r2SCAN+rVV10 predicts that monoclinic KS3 (No. 14) has an electron effective mass along b of 1.1 m_e, a mn* at 11° to the bc-plane normal of 2.0 m_e and an effective electron mass at 11° to the c direction of 2.2 m_e.
r²SCAN predicts that tetragonal Fe4Pd15Te (No. 123) has an average net Bader charge per Fe atom of 0.85 e, an average net Bader charge per Pd atom of -0.24 e and an average net Bader charge per Te atom of 0.27 e.
r²SCAN predicts that monoclinic Ba8PtAgAu2 (No. 10) has a Ba 5p orbital occupancy per atom of 6.0, a normalized first moment of the occupied Ba 5p projected density of states about EF of -14.59 eV, a Pt 5d orbital occupancy per atom of 9.5, a normalized first moment of the occupied Pt 5d projected density of states about EF of -3.08 eV, an Ag 4d orbital occupancy per atom of 9.9 and a normalized first moment of the occupied Ag 4d projected density of states about EF of -5.23 eV.
r²SCAN gives TaNb5Ru2 (I4/mmm) an average net Bader charge per Ta atom of 0.02 e, an average net Bader charge per Nb atom of 0.55 e and an average net Bader charge per Ru atom of -1.38 e.